DFT results

When a neutral selenium vacancy defect in sulvanite-type Cu$_3$TaSe$_4$ (32-atom cell, from the pure elements) is calculated with MACE-MPA-0 (machine-learned potential), the formation energy is 3.14 eV.
When a neutral tellurium vacancy defect in cubic Cs$_3$TeF (Pm-3m) (35-atom cell, from the pure elements) is calculated with PBE+D3(BJ), the formation energy is 4.02 eV.